First-principles data

one-shot HSE06 on r2SCAN+rVV10 orbitals and geometries run on a free-standing (001) film of 6 cation layers cut from polar orthorhombic (Pca21) ZrO2, polar axis c, with 2 × (O added as a peroxide) on each face per 27 Å² cell, faces named by its polarization as cut (remark: not checked against measurements; the film left that phase as it relaxed, and what it became depends on the search; rough, as the bare film leaves this phase) finished: adsorption energy per O atom as peroxide, relative to the bare film and O2 (negative if favorable) = 0.280 eV
PBEsol on r2SCAN+rVV10 geometries run on a free-standing (001) film of 6 cation layers cut from polar orthorhombic (Pca21) Hf0.5Zr0.5O2, polar axis c, Hf and Zr in alternate planes, with 1 × (O added as a peroxide) on each face per 26 Å² cell, faces named by its polarization as cut (remark: not checked against measurements; the film left that phase as it relaxed, and what it became depends on the search; rough, as the bare film leaves this phase) finished: adsorption energy per O atom as peroxide, relative to the bare film and O2 (negative if favorable) = -0.235 eV
LDA on r2SCAN+rVV10 geometries run on a free-standing (011) film of 8 cation layers cut from polar orthorhombic (Pca21) HfO2, polar axis c, with 2 × (F⁻ added on the positive face and O replaced by F on the negative face) per 37 Å² cell (remark: not checked against measurements; includes the effect of the field from its faces' net charge; it may have no barrier to the lower form; rough, as the bare film leaves this phase; only metastable) finished: formation energy per surface charge pair from the bare film and HF, with H2O as byproduct (negative values are favorable) = -1.858 eV